Simulation summary

## trigonal ordered In0.5Ga0.5Se in P-3m1, trigonal
DFT (LDA) results
directional harmonic mean hole mass ⟨1/m_h*⟩⁻¹: 0.115 mₑ

## orthorhombic PbAl2HfO6 in Imm2, orthorhombic, biaxial ε_∥ = -2%, (010) plane
DFT-PBE results
directional harmonic mean hole mass ⟨1/m_h*⟩⁻¹: 1.371 mₑ
strain energy per atom: 8.355 meV per atom
mean in-plane stress (negative in compression): -6.059 GPa